| formula | system | theory | remark | shortest W-W bond distance [angstrom] | max. W-W bond distance [angstrom] | minimum W–C bond distance to the adsorbed species [angstrom] | length of the longest tungsten–carbon bond to the adsorbed species [angstrom] | r(W_surf–Ru_ads) [angstrom] |
|---|---|---|---|---|---|---|---|---|
| bare (110)-oriented tungsten surface | surface W atom (bonded to 10 W, and to 2 C and Ru of the adsorbate; 0.1 Å below the adsorbate-free surface's top heavy atom) beside intact adsorbed tricarbonyl(2,3-dimethylbutadiene)ruthenium, adsorbed at an areal density of 0.88/nm² | r2SCAN+rVV10 | at best metastable, as a reacted form is lower | 2.65 | 3.22 | 2.16 | 2.20 | 2.73 |